{"compound": "beta-Ga2O3", "space_group": "C2/m", "system": "Gd-for-Ga substitution, neutral defects on octahedrally coordinated Ga sites at 1×10²⁰ cm⁻³", "method": "HSE06 (partly with r2SCAN force constants) + T-matrix and Boltzmann transport", "remark": "the same calculation in r2SCAN missed its lab check; the longest shear waves are probably too slow", "avg. phonon-defect scattering rate (ΔIFC only, f = 1 THz) [ns⁻¹]": 0.30}